{"formula": "PbCd7Cl12F6(0001) surface", "sg": "P312, trigonal", "xc": "HSE06, as a correction to r2SCAN", "ionisation energy by HSE06 [eV]": 9.02, "electron affinity by HSE06 [eV]": 6.04}